When Co4Pd3Ni3 (space group P3m1) is calculated with DFT-PBEsol, the lowest optical phonon at the zone centre (negative if imaginary) is 37.48 cm⁻¹.